Calculated properties

CaLa$_{2}$Ir [R3m, no. 160], substitutional Sr on the La site ($\mathrm{Sr_{La}}$) (site 1 of 2), substitution level 1/14 by HISS -> DOS within ~0.4 eV of E$_{F}$ 0.734 states/eV per atom
ordered Mg$_{0.5}$Zn$_{0.5}$Sc (110) surface [P4/mmm, no. 123], 7.0 Å thin film by r²SCAN -> DOS within ~0.2 eV of E$_{F}$ 1.056 states/eV per atom
WN$_{2}$ [Fd-3m, no. 227], substitutional Nb on the W site ($\mathrm{Nb_{W}}$), substitution level 1/8 by r2SCAN+D3(BJ)-ATM -> energy of substitution 0.4 eV
Ca$_{3}$PdIn$_{3}$Ge$_{2}$ (10-10) surface [P-62m, no. 189], 18.9 Å thin film by r2SCAN+SOC -> calculated band gap 0.0 eV
RbLi2F3 [I4/mmm], (100) surface, 3.9 Å film by GW (G₀W₀@r2SCAN) (remark: doubtful) -> calculated band gap 10.0 eV
ordered GeSn$_{0.5}$Si$_{0.5}$C$_{3}$ [Cm, no. 8] by LDA (remark: doubtful: it includes the strain energy of another functional's geometry) -> E$_{form}$ 0.8 eV atom⁻¹
RuPSe (010) surface [P2$_{1}$/c, no. 14], 11.8 Å thin film by PBEsol -> surface formation energy 1.4 J/m2
Al$_{2}$GeSe [Pmmm, no. 47] by TM -> mean atomic volume 18 Å3/atom
MgMnGe, (100) film, about 8 Å thick, with In for the outermost Mg by r²SCAN -> net magnetic moment μ 1.0 μB per atom
YPdZnGe$_{2}$ [I-4m2, no. 119] by BEEF-vdW -> DOS within ~0.4 eV of E$_{F}$ 0.230 states/eV per atom
ordered Ga$_{0.75}$Al$_{0.25}$As$_{0.25}$Sb$_{0.75}$ [P1, no. 1], substitutional Ge on the Sb site ($\mathrm{Ge_{Sb}}$) (site 2 of 3), substitution level 1/12 by r²SCAN -> unit-cell parameter a 4.233 Å, length of lattice vector b 7.372 Å, unit-cell parameter c 7.344 Å, ⟨d⟩ from the doped site to its 4 NNs 2.469 Å, atomic volume change ΔΩ/Ω$_{0}$ -1.448 %
HfIrCoIn (110) surface [F-43m, no. 216], 9.0 Å thin film by HSEsol (remark: doubtful) -> workfunction 4.3 eV
Bi2AsTe [R-3m], (10-10) surface, 7.8 Å film by HISS (remark: doubtful) -> DOS within ~0.2 eV of E$_{F}$ 0.377 states/eV per atom
VNi2Zn [P4/mmm], (110) surface, 5.4 Å film by PBEsol -> surface formation energy 2.4 J/m2
ordered Hf$_{1.5}$Ti$_{0.5}$MoC$_{2}$N [C2, no. 5] by TM -> E$_{form}$ -1.0 eV atom⁻¹
Rb$_{2}$NaNbOF$_{5}$ [I4mm, no. 107], substitutional Cl on the F site ($\mathrm{Cl_{F}}$) (4-fold site), substitution level 1/20 by r2SCAN+D3(BJ) (remark: doubtful: the average over energy may be far from the value at the Fermi level itself, and can even change the other way) -> DOS within ~0.4 eV of E$_{F}$ 0.280 states/eV per atom
Ge$_{2}$Sb$_{2}$SeTe$_{4}$ (010) surface [Cm, no. 8], 8.9 Å thin film by r²SCAN -> CBM depth below vacuum 4.6 eV
ordered Cd$_{0.25}$Hg$_{0.75}$Te (11-20) surface [R3m, no. 160], 11.5 Å thin film by r²SCAN -> ionization potential 5.2 eV
SiC [P3m1, no. 156], substitutional Ir on the Si site ($\mathrm{Ir_{Si}}$) (site 5 of 5), substitution level 1/20 by PET-OMat-S+D3(BJ) (machine-learned potential) -> energy of substitution 4.5 eV
Cs3YF6 [P-1] by PBEsol -> unit-cell parameter a 6.765 Å, length of lattice vector b 6.813 Å, unit-cell parameter c 6.999 Å
ZrPt$_{7}$Si$_{2}$ (100) surface [I4/mmm, no. 139], 4.0 Å thin film by optPBE-vdW -> workfunction 5.2 eV
CaBiBS$_{4}$ [C2/m, no. 12], freestanding sheet, number of layers: 2 by rVV10 -> calculated minimum direct band gap 1.881 eV
Sc$_{2}$PdZn$_{5}$ [P2$_{1}$/m, no. 11], substitutional Hf on the Sc site ($\mathrm{Hf_{Sc}}$) (10-fold site), substitution level 1/8 by PET-OMAD-S (machine-learned potential) -> energy of substitution 0.5 eV
LaFeCoB2 [I-4m2], neutral La vacancy, 25-atom cell by r²SCAN -> DOS within ~0.4 eV of E$_{F}$ 0.584 states/eV per atom
HgZn$_{2}$S$_{2}$Te (100) surface [Imm2, no. 44], 8.0 Å thin film by SG4 (remark: doubtful: it includes the strain energy of another functional's geometry) -> surface formation energy 0.2 J/m2
Pb$_{4}$Sn$_{3}$S$_{4}$Se$_{3}$ [Cm, no. 8], neutral Sn vacancy defect ($\mathrm{Vac_{Sn}}$) (site 3 of 3), 42-atom supercell, referenced to the pure elements by r²SCAN -> E$_{form}$ 0.8 eV
Ga2PAs [P21/m], (010) surface, 5.9 Å film by r²SCAN -> surface formation energy 0.9 J/m2
ordered Cd$_{0.4}$Zn$_{0.6}$S$_{0.4}$Se$_{0.6}$ [Imm2, no. 44], substitutional In on the Zn site ($\mathrm{In_{Zn}}$) (next to 2 S and 2 Se), substitution level 1/9 by r²SCAN -> energy of substitution 1.5 eV
Fe3Al2B2 [Cmmm] by r²SCAN (remark: without LO-TO splitting) -> highest Γ-point phonon frequency 893 cm⁻¹
Ca$_{2}$Pd$_{4}$Ga$_{3}$Sb [P-4m2, no. 115], neutral Pd vacancy defect ($\mathrm{Vac_{Pd}}$) (site 2 of 3), 30-atom supercell, referenced to the pure elements by r²SCAN -> E$_{form}$ 1.3 eV
In2Se [P63/mmc], (0001) surface, 22.5 Å film by r²SCAN -> workfunction 3.5 eV
Mg3WO6 [P21/c] by r²SCAN -> mean atomic volume 10 Å3/atom